Simulation summary

Q: What does transition-state theory on HSE06-D3(BJ)//r2SCAN+rVV10 give for the reaction C5H13O2Si* + H* → C3H8 + C2H6O2Si* at a full inhibitor layer of trimethoxy(propyl)silane (bound by Si(nPr)(OMe)3 + H* → SiC5H13O2* + CH4O; 2.5 per nm²) on non-crystalline HfO2 with 6.7 surface OH groups per square nanometer (slab cell with a surface area of 1.19 nm²) (remark: r2SCAN+rVV10 missed its lab check on layers' densities and losses; one patch of a glass that a learned potential made; with estimated vibrations)?
A: The log10(kf/s⁻¹) at 250 °C is -7.9.

Q: What does transition-state theory on optB88-vdW//r2SCAN+rVV10 give for the reaction C2H5O* → C2H4 + O* + H* at a full inhibitor layer of ethanol (bound by EtOH + OH* → C2H5O* + H2O; 3.4 per nm²) on amorphous WO3 with 4.1 OH/nm² (model of the native oxide on W) (slab cell with a surface area of 1.46 nm²) (remark: r2SCAN+rVV10 missed its lab check on layers' densities and losses; a lower path may exist; may be too low, as electrons probably enter the slab's coarsely sampled conduction band; one patch of a glass that a learned potential made; with estimated vibrations)?
A: The log10(kf/s⁻¹) at 250 °C is -1.4.

Task: estimate the transition-state theory on rev-vdW-DF2//r2SCAN+rVV10 result for the reaction C5H15N2Si* + H* → CH4 + C4H12N2Si* at a full inhibitor layer of tris(dimethylamino)(methyl)silane (bound by SiMe(NMe2)3 + H* → SiC5H15N2* + C2H7N; 1.8 per nm²) on amorphous Al2O3 with 7.2 OH per nm² (1.11 nm² cell) (remark: r2SCAN+rVV10 missed its lab check on layers' densities and losses; one patch of a glass that a learned potential made; the slab has a lower form; with estimated vibrations).
Answer: log10(kf/s⁻¹) at 250 °C -0.4

Q: What does transition-state theory on rev-vdW-DF2//r2SCAN+rVV10 give for the reaction C7H5O2* + H* → C6H6 + CO2* at a full inhibitor layer of benzoic acid (bound by PhCOOH + NH2* → C7H5O2* + NH3; 4.3 per nm²) on a-Si3N4 surface bearing 4.3 NH2 groups and 4.3 NH groups per nm² (slab cell with a surface area of 1.16 nm²) (remark: r2SCAN+rVV10 missed its lab check on layers' densities and losses; its edge-sharing tetrahedra may be unusually reactive; one patch of a glass that a learned potential made; the slab has a lower form; with estimated vibrations)?
A: The log10(kf/s⁻¹) at 250 °C is -21.2.

Task: estimate the transition-state theory on optB88-vdW//r2SCAN+rVV10 result for the reaction C8H11O3Si* + H* → C8H12O3Si at a full inhibitor layer of trimethoxy(phenyl)silane (bound by SiPh(OMe)3 + H* → SiC8H11O2* + CH4O; 2.1 per nm²) on non-crystalline SiO2 with 4.1 surface OH groups per square nanometer (slab cell with a surface area of 1.45 nm²) (remark: r2SCAN+rVV10 missed its lab check on layers' densities and losses; one patch of a glass that a learned potential made; the reference surface relaxed to a lower form; the slab has a lower form; with estimated vibrations).
Answer: log10(kf/s⁻¹) at 250 °C -3.3

Task: estimate the transition-state theory on optB88-vdW//r2SCAN+rVV10 result for the reaction C2H3O2* → C2H3O* + O* at a full inhibitor layer of acetic acid (bound by AcOH → C2H3O2* + ½ H2; 5.6 per nm²) on bare TiN(100) surface (slab cell with a surface area of 1.78 nm²) (remark: r2SCAN+rVV10 missed its lab check on layers' densities and losses).
Answer: log10(kf/s⁻¹) at 250 °C -7.6